Computed values

Calculations on InSe in Pnnm with r²SCAN+D4 yield a ΔEf of -0.65 eV/atom. When InSe (phase not stated) is measured, the formation enthalpy is -118 kJ/mol (powder, 298.15 K, uncertainty 13 kJ/mol, auxiliary data not documented, oxygen combustion calorimetry).
With PET-OMat-S (machine-learned potential), we obtain for Ru4NiAl5 in #123 a lowest Γ-point phonon frequency excluding acoustic modes (imaginary reported as negative) of 80.84 cm^-1.